compound; case; theory; remark; mean electrostatic potential at the upper layer's atoms minus the lower's [mV]
bilayer WSi2N4 in the parallel AbBcBbA BcCaCcB configuration; P = 4 GPa along the layer normal, ABC notation starting at the bottom, uppercase for anion sites; HSE06 on r2SCAN+rVV10 geometries; not checked against measurements; 233.1